Simulation summary

r2SCAN+rVV10 run on Pd(100) on top of GdInO3(10-10) finished: minimum interfacial distance = 2.06 Å, interfacial dipole shift = 1.25 eV
r2SCAN+rVV10 with HSE06 band edges run on Ia-3d Y3Al5O12(110) on I4/mmm Sr2TiO4(110) finished: E_v(Y3Al5O12) - E_v(Sr2TiO4) = -0.881 eV, E_c(Y3Al5O12) - E_c(Sr2TiO4) = 1.83 eV
r2SCAN+rVV10 with HSE06 band edges run on YPd3(100)/HfSiO4(110) (remark: this method failed a lab check: a barrier's change between two metals on one substrate) finished: n-type SBH = 2.00 eV, p-type SBH = 5.29 eV
r2SCAN+rVV10 with HSE06 band edges run on AlSb(110)/Ag3AsS3(11-20) finished: E_v(AlSb) - E_v(Ag3AsS3) = 0.735 eV, E_c(AlSb) - E_c(Ag3AsS3) = 0.512 eV
r2SCAN+rVV10 run on C2/m TaSb2(10-1) on Fd-3m LaRh2(111) finished: work of separation = 2.22 J m⁻², minimum interfacial distance = 2.52 Å, CPD = 1.67 eV
r2SCAN+rVV10 run on Ta2Te3(20-1) on top of Cu(100), lattice match 2 finished: work of separation = 1.09 J m⁻², minimum interfacial distance = 2.55 Å, CPD = 0.227 eV
r2SCAN+rVV10 run on Ag(111) on top of GeSb2Te4(0001) (remark: this method failed a lab check: work of separation) finished: work of separation = 0.803 J m⁻²
r2SCAN+rVV10 run on ZnO(10−10) (wurtzite type) covered by Pd(111) (remark: this method failed a lab check: a work of adhesion's change between two substrates) finished: work of separation = 1.71 J m⁻², work of adhesion W_ad (at most 2γ_metal) = 1.71 J m⁻², Young–Dupré contact angle = 95.4 °
r2SCAN+rVV10 run on Ta-terminated TaN(0001) (ε-TaN structure) covered by K(110) finished: work of separation = 1.39 J m⁻², work of adhesion W_ad (at most 2γ_metal) = 0.265 J m⁻², Young–Dupré contact angle = 0 °, interfacial distance = 2.64 Å
r2SCAN+rVV10 run on Fe(110) on top of PbSe(110) (remark: this method failed a lab check: work of separation) finished: work of separation = 1.91 J m⁻²
r2SCAN+rVV10 with HSE06 band edges run on R-3m RbYS2(10-14) on Immm CsS(010), fit 3 finished: E_v(RbYS2) - E_v(CsS) = -0.572 eV, E_c(RbYS2) - E_c(CsS) = -0.0548 eV
r2SCAN+rVV10 run on ZrMo2O8(001) on top of BaMgF4(010) finished: work of separation = 0.807 J m⁻², minimum interfacial distance = 2.26 Å, interfacial dipole shift = 0.526 eV
r2SCAN with HSE06 band edges run on film of BaSi on Si(111) finished: n-type SBH = 0.545 eV, p-type SBH = 0.574 eV
r2SCAN run on Y3Au on ZrO2 (remark: a learned potential made the glass) finished: Φ_m,vac (separated metal slab) = 3.13 eV
r2SCAN+rVV10 with HSE06 band edges run on V2GaC(10-10)/ZnTe(110) (remark: this method failed a lab check: a barrier's change between two metals on one substrate) finished: n-type SBH = 0.904 eV, p-type SBH = 1.13 eV
r2SCAN+rVV10 run on SnSe2/MgAl2S4 bilayer finished: binding energy E_b = 12.2 meV Å⁻², interlayer distance = 3.57 Å, dipole-induced potential step at the interface = 0.0613 eV
r2SCAN+rVV10 with HSE06 band edges run on Ar(100)/Ca4As2O(001) finished: E_v(Ar) - E_v(Ca4As2O) = -7.30 eV, E_c(Ar) - E_c(Ca4As2O) = 1.26 eV
r2SCAN+rVV10 run on KF(100) on top of c-BN(110) finished: work of separation = 0.709 J m⁻², minimum interfacial distance = 1.52 Å, interfacial dipole shift = -4.19 eV
r2SCAN+rVV10 run on Fm-3m Ag(111) on P6422 TaSi2(0001) finished: work of separation = 2.36 J m⁻², minimum interfacial distance = 2.73 Å, CPD = 0.489 eV
HSE06 with spin-orbit coupling where it matters, over all directions run on GeSi7 (#215) finished: average electron effective mass = 0.43 m₀
r2SCAN run on LaTiGe3 (P63/mmc), (11-20) surface finished: workfunction = 4.20 eV
r2SCAN+rVV10 run on Fm-3m Au(110) on F-43m GaAs(110) finished: minimum interfacial distance = 2.49 Å, interfacial dipole shift = 0.419 eV
G0W0 with spin-orbit coupling run on barium orthoarsenate (#166) finished: calculated E_g = 7.32 eV
r2SCAN+rVV10 with HSE06 band edges run on InN(10-10)/Cu2HgGeS4(001) finished: E_v(InN) - E_v(Cu2HgGeS4) = -0.312 eV, E_c(InN) - E_c(Cu2HgGeS4) = -0.711 eV
r2SCAN+rVV10 run on P-3m1 MgI2(0001) on R-3m Cs2O(0001) finished: work of separation = 0.229 J m⁻², minimum interfacial distance = 4.10 Å, interfacial dipole shift = 0.885 eV
r2SCAN+rVV10 run on Au(111) on top of Al2Ge2O7(110), lattice match 3 (remark: this method failed a lab check: work of separation) finished: work of separation = 0.622 J m⁻²
a dielectric-dependent hybrid + spin-orbit coupling run on interface of β-(InxGa1−x)2O3 (x = 0.125) with β-Al0.25In0.5Ga1.25O3, strained to β-In0.25Ga1.75O3 (010) finished: E_c(β-Al0.25In0.5Ga1.25O3) - E_c(β-In0.25Ga1.75O3) = -0.0398 eV, calculated band gap of β-In0.25Ga1.75O3 = 4.75 eV, calculated band gap of β-Al0.25In0.5Ga1.25O3 = 4.57 eV
r2SCAN+rVV10 run on TaSi2(10-10) on top of CoGa(110) finished: work of separation = 3.14 J m⁻², minimum interfacial distance = 2.26 Å, CPD = -1.22 eV
r2SCAN with hybrid band edges run on Ta2Zr2O9 on GaN (remark: a learned potential made the glass) finished: valence-band offset ΔE_v (barrier for holes) = 1.02 eV
HSE06 + spin-orbit coupling run on In0.5Ga0.5Sb/InAs0.5Sb0.5 on InAs0.5Sb0.5(001) finished: E_v(In0.5Ga0.5Sb) - E_v(InAs0.5Sb0.5) = 0.221 eV, calculated band gap of In0.5Ga0.5Sb = 0.246 eV
r2SCAN+rVV10 run on PtAl(100) on top of Au(111) finished: work of separation = 2.52 J m⁻², minimum interfacial distance = 2.57 Å, CPD = -0.704 eV
r2SCAN+rVV10 with HSE06 band edges run on monolayer MoTe2 on Cd(0001) (remark: this method failed a lab check: a barrier's change between two contacts, against spectra) finished: n-type SBH = 0.347 eV, p-type SBH = 1.03 eV